Simulation summary

- Sc4Pd2ZnIn (No. 166): DFT (r2SCAN) bare intraband plasma frequency ħω_p 4.78 eV, lowest plasmon energy ħω_pl 12.82 eV, absorptance averaged over the solar spectrum in the opaque limit 46 %, visible transmittance T_vis at a film thickness of 10 nm 46 %, width of the hyperbolic region 0.00 eV, mean interband ε″ (800–2500 nm) 11
- Pd5TlSe (No. 123): DFT (r2SCAN) Im ε_inter at ħω = 0.5 eV 33, Im ε_inter at ħω = 0.75 eV 32, Im ε_inter at ħω = 1 eV 34, Im ε_inter at ħω = 1.25 eV 39, Im ε_inter at ħω = 1.5 eV 37, Im ε_inter at ħω = 2 eV 22
- Ba2Sr3Au2 (No. 12): DFT (r2SCAN) (remark: metallic, and in good metals electrons carry most of the heat) B/G 1.75, longitudinal wave velocity 2.38 km/s, shear sound velocity 1.36 km/s, average speed of sound 1.51 km/s, T_Debye 129 K, amorphous limit of the lattice thermal conductivity 0.23 W m⁻¹ K⁻¹
- AgSbSe2 (No. 141): DFT (r2SCAN) normalized first moment of the occupied Se 4p projected density of states about E_F -3.35 eV
- Zr6SnBi (No. 38): DFT (r2SCAN) shear modulus G 43.6 GPa, elastic modulus 115 GPa, Poisson's ratio 0.32, density 8.01 g/cm3, bulk modulus 103 GPa, universal anisotropy index (5G_V/G_R + K_V/K_R − 6) 0.51
- C6H2KN3O7 (No. 11): r2SCAN+rVV10 electric field gradient V_zz at K 1.69 ×10²¹ V/m², η_Q(K) 0.19, magnitude of C_Q(K) 2.46 MHz, highest NQR transition frequency for K 1.24 MHz, electric field gradient V_zz at H 2.76 ×10²¹ V/m², η_Q(H) 0.01
- Y3RhAg2 (P-3m1): DFT (r2SCAN) mean interband ε″ (800–2500 nm) 23
- AcCr3(BO3)4 (No. 155): r2SCAN+U effective mass of electrons 5.40 m_0
- ReB2-type RuB2: DFT (r2SCAN) mean Bader charge on ruthenium atoms 0.17 e, mean Bader charge on boron atoms -0.08 e
- MoCrFe (No. 74): DFT (r2SCAN) average Bader volume per Mo atom 15.4 Å3, average Bader volume per Cr atom 10.9 Å3, average Bader volume per Fe atom 11.8 Å3
- KTi3Si2O(PO4)6 (P-31c): r2SCAN+U average Bader volume per K atom 23.3 Å3, average Bader volume per Ti atom 7.1 Å3, average Bader volume per Si atom 2.7 Å3, average Bader volume per P atom 2.7 Å3, average Bader volume per O atom 16.5 Å3
- Mg2Cu2Al (No. 71): DFT (r2SCAN) magnitude of C_Q(Cu) 22.1 MHz, highest NQR transition frequency for Cu 12.5 MHz, electric field gradient V_zz at Al 4.17 ×10²¹ V/m², η_Q(Al) 0.43, magnitude of C_Q(Al) 14.8 MHz, highest NQR transition frequency for Al 4.29 MHz